Computed values

crystal & symmetry & case & functional & remark & result \\
\hline
stannite Cu$_{2}$ZnSiTe$_{4}$ & - & substitutional As on the Zn site, on 1 of 4 sublattice sites & DFT (r2SCAN) & doubtful & net spin moment of the cell 0.111 μB; largest spin moment on one atom 0.040 μB \\
1T-NbSe$_{2}$ & P$\bar{3}$m1 & substitutional Ni on the Nb site, on 1 of 9 sublattice sites & hybrid DFT (HSE06) & doubtful: it includes the strain energy of another functional's geometry & substitution energy 2.17 eV \\
Mg2Pd3Sn & P-3m1 & (10-10) surface, 7.8 Å film & DFT (PBEsol) & - & surface energy 1.24 J/m2 \\
HfNb3In2 & P1 & - & DFT (PBEsol) & doubtful: it relaxed to a cell whose proportions differ from the given one's by over 8% & longitudinal speed of sound in a polycrystal 4.519 km/s; transverse speed of sound in a polycrystal 2.150 km/s; elastic Debye temperature 269.1 K \\
brownmillerite Ca$_{2}$Al$_{2}$O$_{5}$ & - & substitutional Gd on the Ca site, on 1 of 8 sublattice sites & mTASK & - & net spin moment of the cell 8 μB; largest spin moment on one atom 6.872 μB \\
TiPt$_{4}$S$_{4}$Se$_{6}$ & P3m1 & neutral Ti self-interstitial, calculated in a cell of 45 atoms & SCAN+rVV10 & - & density of states within about 0.4 eV of the Fermi level 0.317 states/eV per atom \\
V$_{3}$W & Fm$\bar{3}$m & neutral interstitial H atom, calculated in a cell of 32 atoms & HISS & - & density of states within about 0.4 eV of the Fermi level 0.992 states/eV per atom \\
Ru5Rh2Al7 & P2/m & Cu substituting for Ru (site 2 of 3), 1 in 10 & hybrid DFT (HSE06) & - & substitution energy 0.16 eV \\
Hg$_{3}$ZnS$_{4}$ & P$\bar{4}$3m & neutral S vacancy, 32-atom supercell, referenced to the pure elements & hybrid DFT (HSE06) & doubtful: it includes the strain energy of another functional's geometry & formation energy 1.76 eV \\
Ta$_{3}$MoZn$_{8}$ & P3m1 & neutral Zn vacancy (site 2 of 4), calculated in a cell of 36 atoms & BEEF-vdW & - & density of states within about 0.4 eV of the Fermi level 0.507 states/eV per atom \\
Al$_{3}$B$_{2}$As$_{5}$ (100) surface & I$\bar{4}$m2 & 3.7 Å thick film & hybrid DFT (HSE06) & - & electron affinity 3.54 eV \\
Ta$_{2}$CrCo$_{3}$ & R$\bar{3}$m & substitutional Ni on the Co site, on 1 of 12 sublattice sites & DFT (r2SCAN) & - & lattice constant a 4.804 Å; lattice constant c 11.40 Å; mean distance from the doped site to its 6 nearest neighbours 2.397 Å; change in volume per atom 0.165 % \\
MoVSeTe$_{3}$ & C2/m & freestanding sheet, thickness of 2 layers & PBEsol+DMFT & - & largest lasting moment of a d shell in the paramagnet 0.522 μB; largest instantaneous moment of a d shell 1.942 μB; mass enhancement of the quasiparticles 1.382 \\
MgGaAlSe$_{3}$Te & P1 & - & PET-OMat-S (machine-learned potential) & - & bulk modulus 31 GPa \\
Rb$_{2}$YScS$_{4}$ (11$\bar{2}$0) surface & P$\bar{3}$m1 & 9.8 Å thick film & hybrid DFT (HSE06) & - & ionization potential 4.71 eV \\
CrGeO4 & I41md & - & PBEsol+DMFT & - & largest lasting moment of a d shell in the paramagnet 1.998 μB; largest instantaneous moment of a d shell 2.364 μB \\